First-principles data

Crystal & Symmetry & Functional & Zero-frequency electronic refractive index & Electronic part of the relative permittivity (ε$_{el}$) & n(589 nm) & Abbe number (ν$_d$) & Direct absorption edge (α = 1 μm⁻¹) [eV] & Theoretical blueshift of the absorption onset from the bandgap [eV] \\
\hline
K$_4$UTa$_3$O$_{12}$ & Im-3m & r2SCAN+U shifted to the HSE06 gap & 2.07 & 4.29 & 2.13 & 25 & 4.48 & 1.13 \\